DFT results

## bare RuAl(110), ordered monolayer of the thiol C6H6S (R-SH → RS* + ½ H2, R = phenyl)
BEEF-vdW on rev-vdW-DF2 geometries results
remark: this kind of calculation missed its lab check; r2SCAN+rVV10's magnetism here may be an artefact; at one density or more, a ring has leant over, and binds through its carbons
optimal packing density in terms of energy per molecule, comparing 3.19 and 3.99: 3.19 molecules/nm²

## diamond(111), with one H on each top C atom, ordered monolayer of the alkene C14H28 (C-H* + R-CH=CH2 → C-CH2CH2R*, R = dodecyl)
optB88-vdW on rev-vdW-DF2 geometries results
remark: this kind of calculation missed its lab check
packing density with the lowest energy per molecule among 3.65, 4.56 and 5.21: 4.56 molecules/nm²

## bare RuO2(110), ordered monolayer of the sulfonic acid C4H10O3S (R-SO3H → RSO3* + H*, R = butyl, H* on a surface anion)
rev-vdW-DF2 results
remark: this kind of calculation missed its lab check; r2SCAN+rVV10's magnetism here may be an artefact; at one density or more, not every molecule is bonded to the surface; at one density or more, without spin, though the layer may be magnetic
packing density with the lowest energy per molecule among 2.55, 3.4 and 5.1: 2.55 molecules/nm²

## clean Co(0001), ordered monolayer of the phosphonic acid C12H24F3O3P (R-PO(OH)2 → RPO3H* + ½ H2, R = 12,12,12-trifluorododecyl)
r²SCAN+rVV10 on rev-vdW-DF2 geometries results
remark: this kind of calculation missed its lab check
packing density with the lowest energy per molecule among 3.17, 3.81 and 4.76: 3.81 molecules/nm²

## bare tetragonal SrTiO3(001), SrO-ended, ordered monolayer of the alcohol C4H10O (R-OH → RO* + H*, R = butyl, H* on a surface anion)
rev-vdW-DF2 results
remark: this kind of calculation missed its lab check
optimal packing density in terms of energy per molecule, comparing 3.3 and 4.95: 3.30 molecules/nm²

## bare Al(111), ordered monolayer of the phosphonic acid C4H11O3P (R-PO(OH)2 → RPO3H* + ½ H2, R = butyl)
r²SCAN+rVV10 on rev-vdW-DF2 geometries results
remark: this kind of calculation missed its lab check
packing density with the lowest energy per molecule among 3.63, 4.15 and 4.84: 4.15 molecules/nm²

## bare (110)-oriented NiAl surface, ordered monolayer of the thiol C11H22S (R-SH → RS* + ½ H2, R = undec-10-enyl)
optB88-vdW on rev-vdW-DF2 geometries results
remark: this kind of calculation missed its lab check
optimal packing density in terms of energy per molecule, comparing 3.46 and 4.33: 3.46 molecules/nm²

## clean Rh(111), ordered monolayer of the phosphonic acid C6H6F9O3P (R-PO(OH)2 → RPO3H* + ½ H2, R = 1H,1H,2H,2H-perfluorohexyl)
r²SCAN+rVV10 on rev-vdW-DF2 geometries results
remark: this kind of calculation missed its lab check
packing density with the lowest energy per molecule among 2.3, 2.68 and 3.22: 3.22 molecules/nm²

## unpassivated (110) face of rutile-structured GeO2, ordered monolayer of the carboxylic acid C11H5F17O2 (R-COOH → RCOO* + H*, R = 1H,1H,2H,2H-perfluorodecyl, H* on a surface anion)
BEEF-vdW on rev-vdW-DF2 geometries results
remark: this kind of calculation missed its lab check; sensitive to the slab's thickness
packing density with the lowest energy per molecule among 2.24, 2.8 and 3.74: 2.80 molecules/nm²

## clean Au(111), ordered monolayer of the phosphonic acid C11H26NO3P (R-PO(OH)2 → RPO3H* + ½ H2, R = 11-aminoundecyl)
rev-vdW-DF2 results
remark: this kind of calculation missed its lab check; without the herringbone reconstruction
packing density with the lowest energy per molecule among 3.43, 3.92 and 4.58: 4.58 molecules/nm²

## clean Ag(111), ordered monolayer of the phosphonic acid C11H25O4P (R-PO(OH)2 → RPO3H* + ½ H2, R = 11-hydroxyundecyl)
optB88-vdW on rev-vdW-DF2 geometries results
remark: this kind of calculation missed its lab check
packing density with the lowest energy per molecule among 3.47, 3.97 and 4.63: 3.97 molecules/nm²

## clean Ru(0001), ordered monolayer of the phosphonic acid C6H2F5O3P (R-PO(OH)2 → RPO3H* + ½ H2, R = pentafluorophenyl)
optB88-vdW on rev-vdW-DF2 geometries results
remark: this kind of calculation missed its lab check
packing density with the lowest energy per molecule among 2.65, 3.17 and 3.97: 3.97 molecules/nm²